Simulation summary

formula & space group & method & shear modulus [GPa] & Young's modulus [GPa] \\
\hline
In$_{6}$LiNa$_{12}$ & R$\bar{3}$ & r2SCAN+rVV10 & 11 & 27 \\